Simulation summary

MACE-MPA-0 (machine-learned potential) predicts that cubic La$_3$InO [Pm$\bar{3}$m, no. 221] (at the lattice parameters of Pr$_3$InO) has a longitudinal speed of sound in a polycrystal of 4.236 km/s, a transverse speed of sound in a polycrystal of 2.342 km/s and an elastic Debye temperature of 264.3 K. DFT-PBEsol gives orthorhombic In$_3$Al$_2$As$_5$ [Imm2, no. 44] a longitudinal speed of sound in a polycrystal of 4.568 km/s, a transverse speed of sound in a polycrystal of 2.509 km/s and an elastic Debye temperature of 281.7 K. PET-OMat-S (machine-learned potential) gives cubic In$_2$Cu [Fm$\bar{3}$m, no. 225] a longitudinal speed of sound in a polycrystal of 3.354 km/s, a transverse speed of sound in a polycrystal of 1.708 km/s and an elastic Debye temperature of 204.8 K. DFT (LDA) predicts that cubic perovskite barium lead oxide has a longitudinal speed of sound in a polycrystal of 5.143 km/s, a transverse speed of sound in a polycrystal of 2.912 km/s and an elastic Debye temperature of 387.7 K. When BaPbO3 (phase not stated) is measured, the Debye temperature is 166 K (oxygen-deficient, n-type). PET-OMAD-S (machine-learned potential) predicts that cubic SiSb$_2$ [Pa$\bar{3}$, no. 205] has a longitudinal speed of sound in a polycrystal of 3.738 km/s, a transverse speed of sound in a polycrystal of 1.764 km/s and an elastic Debye temperature of 204.1 K. GFN1-xTB (tight binding) gives fcc copper a longitudinal speed of sound in a polycrystal of 3.565 km/s, a transverse speed of sound in a polycrystal of 1.540 km/s and an elastic Debye temperature of 215.0 K. Experiment gives Cu (Fm-3m) a longitudinal speed of sound of 5010 m/s (298 K, rolled), a transverse speed of sound of 2.26 km/s (polycrystal, 293 K) and a Debye temperature of 320 K (approximate, rounded value). DFT-PBEsol gives cubic Ga$_4$PN$_3$ [P$\bar{4}$3m, no. 215] (at the lattice parameters of Al$_4$PN$_3$) (remark: doubtful) a longitudinal speed of sound in a polycrystal of 7.042 km/s, a transverse speed of sound in a polycrystal of 3.640 km/s and an elastic Debye temperature of 521.2 K. DFT-PBEsol gives cubic Sc$_3$GaC [Pm$\bar{3}$m, no. 221] a longitudinal speed of sound in a polycrystal of 7.464 km/s, a transverse speed of sound in a polycrystal of 4.700 km/s and an elastic Debye temperature of 594.0 K.